{"compound": "Zr3Co2PdAl3", "space_group": "P-62m", "method": "r²SCAN", "nearest neighbours (Pd–Al) [Å]": 2.53, "nearest neighbours (Co–Al) [Å]": 2.65, "nearest neighbours (Zr–Co) [Å]": 2.74}
{"compound": "KLiAgBr3", "space_group": "P21/m, #11", "method": "HSE", "computed band gap [eV]": 3.89}
{"compound": "Sc4AlGe7", "space_group": "I-4m2, #119", "method": "r²SCAN", "reflectance (450 nm) [%]": 52, "reflectance (550 nm) [%]": 55, "reflectance (633 nm) [%]": 57, "reflectance (650 nm) [%]": 58}
{"compound": "Cs3AgMn2Br8", "space_group": "P-3m1, #164", "method": "r²SCAN+U+rVV10", "magnetic moment [μB/atom]": 0.00}
{"compound": "BaMnP2O7", "space_group": "P21/c", "method": "r²SCAN+U", "elastic constant (C46) [GPa]": 7.9}
{"compound": "CaFe3Ti4O12", "space_group": "Im-3, #204", "method": "r²SCAN+U", "bulk modulus [GPa]": 217}
{"compound": "RbLiCdS2", "space_group": "I-4m2, #119", "method": "r²SCAN+rVV10", "gap slope with pressure [meV/GPa]": 57.3, "computed gap slope with log volume [eV]": -1.70, "computed least direct gap slope with log volume [eV]": -1.70, "hydrostatic bulk modulus [GPa]": 29.6}
{"compound": "C11H14N2O2", "space_group": "C2/c, #15", "method": "r²SCAN+rVV10", "electron density of states mass [m_e]": 9.5, "effective density of conduction states at 300 K [per cm³]": 7.3e+20, "distance to the next conduction band [eV]": 0.00, "hole mass [m_e]": 15, "hole density of states mass [m_e]": 12, "effective density of valence states at 300 K [per cm³]": 1.1e+21}